Calculated properties

gaseous V(NMe2)2⁻, quintet, anion of: bis(dimethylamido)vanadium by ωB97X-D3(BJ) (remark: a ground state's spin is unsure) → center–ligand internuclear distance R(V–N) 1.989 Å, N–V–N angle 138 deg
gaseous V(NEtMe)2⁻, quintet, anion of: bis(ethylmethylamido)vanadium by ωB97X-D3(BJ) → center–ligand internuclear distance R(V–N) 1.986 Å, N–V–N angle 128 deg
gaseous V(NEtMe)2, name: bis(ethylmethylamido)vanadium by ωB97X-D3(BJ) → center–ligand internuclear distance R(V–N) 1.942 Å, N–V–N angle 175 deg